Compound & Space group & Functional & Result \\
\hline
MgGaVO4 & P4122 & r2SCAN+U & occupation n_2p per O atom 5.1; centre of gravity of the occupied O 2p states with respect to the top of the valence band -4.16 eV \\
MoNiRh & #44 & r²SCAN & occupation n_4d per Mo atom 5.2; occupied Mo 4d band centre relative to E$_F$ -2.97 eV; occupation n_3d per Ni atom 8.8; occupied Ni 3d band centre relative to E$_F$ -1.89 eV; occupation n_4d per Rh atom 8.2; occupied Rh 4d band centre relative to E$_F$ -3.17 eV \\